## first intermediate in the cleavage of the Si–O bond of the SiO2 cluster model Si(OH)F2-OSiH3 by NH3 in aqueous solution, 3 further explicit waters, etchant at 1 mol/L, associative path; at this point: adduct
B3LYP-D4/C-PCM results
Si-O distance (bond to the leaving group): 1.652 Å
Si-N distance (new bond): 1.955 Å
angle between the new bond and the bond to the leaving group: 88 degrees

## H loss from SiH3N(C(CH3)(NCH3))(CH3)* to give SiH2N(C(CH3)(NCH3))(CH3)* + H* on the Co/Si-terminated (100) facet of CoSi
optB88-vdW//rev-vdW-DF2 results
remark: the same calculation in rev-vdW-DF2 missed its lab check; it probably has a faster way to split
activation barrier from the adsorbed reactant: 0.07 eV
energy of the transition state relative to the gas-phase reactant: -2.58 eV

## α-cristobalite SiO2(101) with 4.9 single silanols per nm², band of the C-H stretch of CH bonded to two C (5 modes per cell) at the reacting site after the step O-H* + SiPh(OMe)3 → O-SiPh(OMe)2* + MeOH, 1.6 nm² cell
r²SCAN+rVV10 results
remark: such values missed their lab check in r2SCAN+rVV10; the product may have lower forms
harmonic wavenumber (intensity-weighted mean): 3162 cm-1
anharmonic wavenumber (Morse estimate): 3036 cm-1
harmonic wavenumber with D in place of H: 2338 cm-1

## cubic Ta (space group No. 229), under uniaxial strain perpendicular to (111), in-plane lattice parameters fixed
PBEsol results
true tensile stress (at 1.2% tensile strain): 3.62 GPa
true tensile stress (at 3% tensile strain): 8.51 GPa
true tensile stress (at 6% tensile strain): 15.4 GPa
true tensile stress (at 9% tensile strain): 20.7 GPa
true tensile stress (at 12% tensile strain): 24.0 GPa
true tensile stress (at 15% tensile strain): 26.4 GPa

## otherwise H-covered Si(001)-2×1, reaction Br* + H* → HBr(g) (recombinative desorption) at the two atoms of one dimer (Si-Br and Si-H), 2.36 nm² cell
HSE06-D3(BJ)//r²SCAN+rVV10 with a ωB97M-V cluster correction results
remark: r2SCAN+rVV10 missed its lab check on barriers; a lower path may exist
overall barrier (largest rise from any state to a later one, desorption included): 3.21 eV

## perovskite RbTaO3, stress-free, space group Amm2
r²SCAN+rVV10 results
remark: not checked against measurements; one mode may be slightly unstable
effective coordination number of Ta: 5.8
largest displacement of Ta from its ideal site: 0.09 Å
largest displacement of O from its ideal site: 0.01 Å

## reaction 9 Cu(dmap)2(g) + 22 Al(CH3)3(g) → Cu9Al4(s) + 18 Al(dmap)(CH3)2(g) + 30 CH3(g), dmap: 1-dimethylamino-2-propoxide
optB88-vdW//rev-vdW-DF2 results
remark: this method missed its lab check, putting depositions too far uphill
electronic reaction energy: 7.30 eV
reaction free energy with each gas at 1 bar (200 °C): -3.50 eV
reaction free energy with each gas at 1 bar (300 °C): -5.36 eV
reaction free energy with each gas at 1 bar (400 °C): -7.19 eV

## wurtzite GaN co-doped with Ca (8.33% of cation sites) and Ti (8.33% of cation sites), fully relaxed, single Ga40Ca4Ti4N48 SQS, single domain
LDA results
remark: not checked against measurements
elastic constant C11: 306 GPa
elastic constant C12: 138 GPa
elastic constant C13: 112 GPa
elastic constant C33: 309 GPa
elastic constant C44: 79 GPa

## amorphous TiO2 with 4.1 OH/nm², reaction O-H* + HfCl4 → O-HfCl3* + HCl at a full inhibitor layer of 3-hexyne (bound by hexyne + H* → C6H11*; 2.7 per nm²), less one molecule per cell,, in-plane cell area 1.46 nm²
r²SCAN+rVV10 results
remark: not checked against measurements; an unconfirmed saddle; one patch of a glass that a learned potential made
transition-state energy (relative to the separated reactants): -1.25 eV
activation barrier (from the adsorbed state): 0.99 eV
shift of the transition-state energy by the inhibitor (inhibited less uninhibited surface, each at its best site): 0.22 eV

## Cl on O's site in amorphous InGaZnO4, at an O site originally bonded to Ga at 1.83 Å, In at 2.11 Å, In at 2.18 Å, In at 2.27 Å, Fermi level at the conduction band minimum, against ½Cl2 and ½O2
HSE06 results
remark: a learned potential made the glass; not checked against measurements; one site in one model; the ion has left its site, so it's more like an interstitial near a neutral vacancy; includes a lasting rearrangement of the glass
formation energy (charge -1): 2.51 eV

## 3R-MoS2, interstitial Na atom (Na(i))
r²SCAN+rVV10 results
Bader charge of the Na atom (defect charge +1): 0.83 e

## tetragonal YPd2Si2 (space group No. 139)
RPBE results
remark: not checked against measurements
ballistic conductance per area (across the (001) plane): 0.807 ×10¹⁵ S/m²
ballistic conductance per area (across the (100) plane): 0.548 ×10¹⁵ S/m²
ballistic conductance per area (across the (110) plane): 0.532 ×10¹⁵ S/m²
ballistic conductance per area (across the (101) plane): 0.610 ×10¹⁵ S/m²
ballistic conductance per area (across the (111) plane): 0.559 ×10¹⁵ S/m²
ballistic conductance per area (mean over all planes): 0.652 ×10¹⁵ S/m²

## 2H-WS2 (space group P63/mmc), Cr on W's site
HSE06 results
remark: this method missed its lab check on levels
zero phonon line (hole capture at charge -1): 0.90 eV

## an isolated pair of neutral Fe and Kr atoms, lowest electronic state found, head-on collision, by centre-of-mass energy
scalar-relativistic ωB97M-V results
remark: not checked against measurements
distance of closest approach (at 1000 eV): 0.573 Å
distance of closest approach (at 3000 eV): 0.3965 Å

## hydrogenated amorphous Si network (H12Si108) in which 10% of the atoms are H, reaction Si-Si + H2O → Si-OH + H-Si of one molecule with one Si-Si bond, at one representative 2.37 Å bond, attacked Si coordinated to 4 Si, leaving Si coordinated to 4 Si at 90°, 96° and 116° to that bond
r²SCAN+rVV10 results
remark: this method missed its lab check on reaction energies; a learned potential made the glass; some cells of the glass have a lower form
reaction energy (from the free gas and the empty glass, negative if favourable): 0.11 eV

## F-terminated bixbyite In2O3(111) (10.1 F nm⁻²), surface In atom (bonded to 2 F and 4 O; 2.1 Å below the surface's top heavy atom; one of 7 alike)
r²SCAN ΔSCF on r²SCAN+rVV10 geometries results
remark: its lab check passed, but had no case like this; one of several forms of this termination; its calibration, in a metal, may not carry over
core-level In 3d5/2 binding energy (from the vacuum level, calibrated to one measured line): 451.19 eV

## gas-phase dissociation MoO2Cl(NEt2) → MoO2Cl + NEt2
ωB97M-V//ωB97X-D3(BJ) results
remark: not checked against measurements
bond dissociation energy at 0 K: 3.55 eV

## amorphous In-Zn oxide (In:Zn = 1:1), metal with a share of the trapped electrons at an O vacancy (charge 0)
HSE06 on r²SCAN geometries results
remark: such values missed their lab check, which had only other elements; a learned potential made the glass; some sites may ionize in a larger cell; some sites aren't minima in HSE06; some sites include a lasting rearrangement of the glass
size of the quadrupole coupling C_Q of ¹¹⁵In (mean over the 4 sites where it's bonded to 5 O): 194 MHz

## an adatom of Pd on free-standing monolayer PdS2 (pentagonal)
HSE06 results
remark: not checked against measurements
binding energy of the free neutral atom to the sheet (positive if bound): 1.60 eV

## corundum (Al2O3), interstitial H atom (H(i)), N↑ − N↓ equivalent to 1 μB at q = 0 and 0 μB at q = -1
r²SCAN results
remark: one charge is never the lowest (negative U); this method missed its lab check
transition level above valence band (0/-1): 4.17 eV
transition level below conduction band (0/-1): 2.98 eV

## pristine NiAl (110) facet, surface Ni atom (bonded to 6 Al and 3 Ni, and to S of the adsorbate; 0.1 Å below the adsorbate-free surface's top heavy atom; one of 2 alike) beside adsorbed atomic S, coverage 1.08 × 10¹⁴ cm⁻²
PBEsol ΔSCF on r²SCAN+rVV10 geometries results
remark: its lab check passed, but had no case like this
core-level Ni 2p3/2 binding energy (from the Fermi level, calibrated to one measured line): 852.57 eV
core-level Ni 2p3/2 binding-energy shift (relative to the substrate's own line): -0.30 eV

## hydroxylated m-ZrO2(-111) at a bridging OH coverage of 4.5 nm⁻², O atom (bonded to H and C; donating an H bond to O) of intact adsorbed acetic acid, coverage 0.75 × 10¹⁴ cm⁻²
r²SCAN ΔSCF on r²SCAN+rVV10 geometries results
remark: not checked against measurements; at best metastable, as a reacted form is lower; a bond of the surface opens
core-level O 1s binding-energy shift (relative to O bonded to H and C in gaseous AcOH): -2.52 eV
initial-state part of the O 1s shift (relative to O bonded to H and C in gaseous AcOH): -0.69 eV
final-state (screening) part of the O 1s shift (relative to O bonded to H and C in gaseous AcOH): -1.83 eV

## amorphous Ga-Zn-O with Ga:Zn = 1:5, Zn atom (neighbours O at 1.94, 1.97, 2.01 and 2.08 Å; nearest metal Zn at 2.86 Å; 4.21 Å from the defect) at interstitial H (charge 0; as H on metal; nearest metals Zn at 1.7 Å, Zn at 1.8 Å, Zn at 3.0 Å, Zn at 3.2 Å and Zn at 3.3 Å)
LAK on r²SCAN geometries results
remark: a learned potential made the glass; the isotropic part lacks core polarization; this form is never the stable one in HSE06
isotropic ⁶⁷Zn hyperfine coupling: -9.5 MHz
principal ⁶⁷Zn hyperfine value (smallest in size): -7.8 MHz
principal ⁶⁷Zn hyperfine value (middle in size): -9.6 MHz
principal ⁶⁷Zn hyperfine value (largest in size): -10.9 MHz

## LuB4 (space group P4/mbm), r2SCAN structure
r²SCAN with spin–orbit coupling results
ballistic conductance per area (across the (001) plane): 0.357 ×10¹⁵ S/m²
ballistic conductance per area (across the (100) plane): 0.214 ×10¹⁵ S/m²
ballistic conductance per area (across the (110) plane): 0.208 ×10¹⁵ S/m²
ballistic conductance per area (across the (101) plane): 0.322 ×10¹⁵ S/m²
ballistic conductance per area (across the (111) plane): 0.299 ×10¹⁵ S/m²

## tetragonal WSi2 (space group No. 139), randomly distributed substitutional B on Si sites, c = 5.8/100 per lattice site, or 9% relative to Si sites only
PBEsol results
shortest distance from B to the nearest B: 2.05 Å
shortest distance from B to the nearest W: 2.37 Å
shortest distance from B to the nearest Si: 2.41 Å
shortest distance from W to the nearest W: 3.02 Å
shortest distance from W to the nearest Si: 2.48 Å
shortest distance from Si to the nearest Si: 2.53 Å

## gas-phase dissociative electron attachment e⁻ + Nb(NtBu)Br → Nb(NtBu)⁻ + Br
B2GP-PLYP-D3(BJ)//ωB97X-D3(BJ) results
remark: not checked against measurements; spin-contaminated
thermochemical threshold energy at 0 K: 3.46 eV

## the aqueous conversion of [ZnF3(H2O)2]⁻ (trigonal bipyramidal, singlet) to [ZnF3(H2O)]⁻ (tetrahedral, singlet), balanced by liquid water
ωB97M-V/SMD//B3LYP-D4 with 12 explicit outer waters and a learned potential's vibrations results
remark: not checked against measurements; unsure by about 10 kJ/mol
standard Gibbs energy change at 25 °C: 21.0 kJ/mol

## baddeleyite-type HfO2, interstitial Ag atom (Ag(i)), N↑ − N↓ equivalent to 0 μB at q = +1 and 1 μB at q = 0
DD-r²SCAN results
remark: one charge is never the lowest (negative U); from an extrapolated curve; such values missed their lab check
relaxation energy (charge 0, from the geometry of charge +1): 0.96 eV
Huang Rhys factor (charge 0, from the geometry of charge +1): 26

## an adatom of Cr on free-standing monolayer 2H-WSe2
HSE06 results
remark: such sites, shapes and spins missed their lab check
height of the Cr atom above the sheet's outer atomic plane (charge 0): 2.01 Å
Bader charge of the Cr atom (charge 0): 0.40 e

## Ga2O3 (amorphous), O atom (bonded to 3 Ga at 1.85 to 2.08 Å), pristine, quenched model 1
r²SCAN results
remark: such values missed their lab check; a learned potential made the glass
quadrupole coupling C_Q of ¹⁷O: 4.35 MHz
field-gradient asymmetry η: 0.51

## bare (001) face of tetragonal-phase SrTiO3, terminated by a SrO plane, etch step *OH + *OH → *O + H2O(g) (H2O forming from OH and a neighbouring OH; once the site has reacted with 2 HCl), 1.21 nm² slab cell
ωB97M-V//r²SCAN+rVV10 results
remark: not checked against measurements; the initial surface may have a lower form; the product is barely a minimum
reaction energy (to the adsorbed products, before desorption): 0.46 eV

## gas-phase dissociative electron attachment e⁻ + Sb(iPr)Cl2 → SbCl2⁻ + iPr
PBE0-D3(BJ)//ωB97X-D3(BJ) results
remark: not checked against measurements; a ground state's spin is unsure
thermochemical threshold energy at 0 K: 0.41 eV